1. Pnma GeS(001) on I-43d Bi4Ge3O12(100): r2SCAN+rVV10 with HSE06 band edges valence offset (film less substrate) 2.84 eV